Calculated properties

1. wurtzite AlN (P63mc), B on Al's site next to a vacancy of N, charge +2, spin 1/2, about Cs symmetry, nucleus: N with 4 Al at 1.85 to 1.92 Å, 1.85 Å from the atom with the most spin, mean of 2 alike: PBEsol on HSE06 geometries isotropic part of the nitrogen-14 hyperfine tensor 5.56 MHz, ¹⁴N dipolar HFCC A_dip (A∥ = A_iso + 2A_dip) 1.47 MHz, ¹⁴N nuclear quadrupole coupling constant 0.53 MHz, Voronoi spin population of the atom 0.029 electrons
2. Si2N2O (Cmc21, orthorhombic), aluminum–phosphorus defect pair (AlSi–PSi), charge +1, spin 1/2, about C1 symmetry, nucleus: N with 2 Si at 1.69 to 1.71 Å and 1 Al at 1.80 Å, 2.88 Å from the atom with the most spin: DD-PBE0 on HSE06 geometries isotropic part of the nitrogen-14 hyperfine tensor 5.59 MHz, ¹⁴N dipolar HFCC A_dip (A∥ = A_iso + 2A_dip) 2.73 MHz, ¹⁴N nuclear quadrupole coupling constant -1.37 MHz, Voronoi spin population of the atom 0.049 electrons
3. beta-Si3N4, phosphorus–titanium defect pair (PSi–TiSi), charge -2, spin 1/2, about C1 symmetry, nucleus: N with 1 P at 1.66 Å, 1 Si at 1.69 Å and 1 Ti at 1.94 Å, 1.94 Å from the atom with the most spin: PBEsol on HSE06 geometries isotropic part of the nitrogen-14 hyperfine tensor -1.84 MHz, ¹⁴N dipolar HFCC A_dip (A∥ = A_iso + 2A_dip) -0.69 MHz, ¹⁴N nuclear quadrupole coupling constant 2.08 MHz, Voronoi spin population of the atom 0.026 electrons
4. c-BN, substitutional iron on the boron site (FeB), charge -1, spin 2, about D2d symmetry, nucleus: N with 4 B at 1.56 to 1.59 Å, 3.0 Å from the atom with the most spin, mean of 8 alike: r2SCAN on HSE06 geometries (remark: in a test radical the isotropic part was over 25% off the all-electron value) isotropic part of the nitrogen-14 hyperfine tensor 0.48 MHz, ¹⁴N dipolar HFCC A_dip (A∥ = A_iso + 2A_dip) 0.21 MHz
5. GaN, manganese–beryllium defect pair (Mn_Ga–Be_i), charge +2, spin 2, about Cs symmetry, nucleus: N with 1 Mn at 1.93 Å and 3 Ga at 1.97 to 1.98 Å, 1.93 Å from the atom with the most spin: PBEsol on HSE06 geometries isotropic part of the nitrogen-14 hyperfine tensor -1.96 MHz, ¹⁴N dipolar HFCC A_dip (A∥ = A_iso + 2A_dip) -1.14 MHz, ¹⁴N nuclear quadrupole coupling constant 0.81 MHz, Voronoi spin population of the atom -0.005 electrons